Computed values

Within r2SCAN+rVV10, SrBeI₄ (space group P4/nbm, #125) is found to have a density of 4.55 g/cm³, an energy above competing phases of 40 meV/atom and a cohesive energy of 3.20 eV/atom.

CsK₂LiSe₄ (space group I4/mcm, #140) was studied in r2SCAN, where its density equals 3.11 g/cm³, its energy above competing phases equals 65 meV/atom and its cohesive energy equals 2.83 eV/atom.

ScHI (space group R3̄m, #166) was studied in vdW-DF3-opt2, where its density equals 4.85 g/cm³, its energy above competing phases equals -7 meV/atom and its states at Fermi level equals 0.16 per eV per atom.

NaMnF₄ (space group P2₁/c, #14) was studied in r2SCAN, where its density equals 3.55 g/cm³ and its cohesive energy equals 4.26 eV/atom.

Within r2SCAN+rVV10, Lu₂HfN₃Cl (space group P6̄m2, #187) is found to have a density of 9.13 g/cm³, an energy above competing phases of 20 meV/atom and a cohesive energy of 6.66 eV/atom.

Ti5Si3C (space group P63/mcm) was studied in r2SCAN, where its density equals 4.50 g/cm³, its energy above competing phases equals -15 meV/atom, its cohesive energy equals 5.87 eV/atom and its states at Fermi level equals 0.56 per eV per atom.

Within r2SCAN, magnesium silver antimonide (space group P4/mmm, #123) is found to have a density of 6.29 g/cm³, an energy above competing phases of 87 meV/atom, a cohesive energy of 2.58 eV/atom and a states at Fermi level of 0.18 per eV per atom.

La2YGa4Cl (space group I4/mcm) was studied in PBE, where its density equals 6.16 g/cm³, its energy above competing phases equals 10 meV/atom, its cohesive energy equals 4.06 eV/atom and its states at Fermi level equals 0.35 per eV per atom.

Dy3PtAl3Si2 (space group P-62m) was studied in PBE, where its density equals 7.79 g/cm³ and its states at Fermi level equals 0.42 per eV per atom.

(H3O)SiH3F2 (space group R3) was studied in r2SCAN+D3, where its density equals 1.58 g/cm³.

CuAu₇ (space group R3m, #160) was studied in r2SCAN, where its density equals 17.54 g/cm³, its energy above competing phases equals 56 meV/atom and its states at Fermi level equals 0.34 per eV per atom.

Within r2SCAN, BaGe2 (space group P6/mmm) is found to have a density of 5.52 g/cm³, a cohesive energy of 3.80 eV/atom and a states at Fermi level of 0.47 per eV per atom. As measured, BaGe2 (orthorhombic BaSi2 type, Pnma) has a density of 5.14 g/cm³.

Within r2SCAN+rVV10, Tl₂SrGeS₄ (space group Cc, #9) (treated as non-magnetic) is found to have a density of 5.48 g/cm³ and a cohesive energy of 3.82 eV/atom.

LiTlHfSe₃ (space group Cmcm, #63) was studied in r2SCAN, where its density equals 7.09 g/cm³, its energy above competing phases equals 29 meV/atom and its cohesive energy equals 4.19 eV/atom.

LiFeH2 (space group P4/mmm) was studied in r2SCAN, where its density equals 3.47 g/cm³, its energy above competing phases equals 272 meV/atom, its cohesive energy equals 2.73 eV/atom and its states at Fermi level equals 0.18 per eV per atom.

Sc2InAl (space group Fm-3m) was studied in r2SCAN, where its density equals 4.62 g/cm³, its energy above competing phases equals 54 meV/atom, its cohesive energy equals 3.97 eV/atom and its states at Fermi level equals 0.46 per eV per atom.